Computed values

## orthorhombic CH4N2O (P21212, no. 18), at 2 gigapascals
PBEsol+D3(BJ) results
harmonic mean of the directional hole effective masses: 3.155 m₀